First-principles data

formula & functional & remark & n-type barrier height [eV] & p-type barrier height [eV] \\
\hline
Rh(100)/monolayer SnO contact & r2SCAN+rVV10 with HSE06 band edges & the sheet didn't stay whole; this method failed a lab check: a barrier's change between two contacts, against spectra & 2.28 & 1.70 \\
I4_1/amd YSi2(103)/P-3m1 HfS2(0001) stack & r2SCAN+rVV10 with HSE06 band edges & this method failed a lab check: a barrier's change between two metals on one substrate & 0.245 & 1.60 \\
Fddd TiGe2(001)/Fm-3m CaSe(100) stack & r2SCAN+rVV10 with HSE06 band edges & this method failed a lab check: a barrier's change between two metals on one substrate & 1.02 & 1.83 \\
P6/mmm NbB2(0001)/Pm-3m PbTiO3(100) stack & r2SCAN+rVV10 with HSE06 band edges & this method failed a lab check: a barrier's change between two metals on one substrate & 0.126 & 2.58 \\